Calculated properties

| compound | symmetry | theory | remark | maximum zone-center phonon frequency (no LO-TO splitting) [1/cm] |
|---|---|---|---|---|
| TaIrCu4 | F-43m | HSE06 | without LO-TO splitting | 389 |